Computed values

Compound & System & Functional & Remark & Calculated band gap Eg at Γ for the transition structure [eV] \\
\hline
amorphous phase of Na₂Si₂O₅ & reaction Si-O + HF → Si-F + H-O of one molecule with one Si-O bond, for one representative 1.67 Å Si–O bond, attacked Si coordinated by 4 O, leaving O by 2 Si, Si–O–Si angle 128° & PBE0-D3(BJ) on r2SCAN+rVV10 geometries & a learned potential made the glass; the highest of 2 saddles & 5.73 \\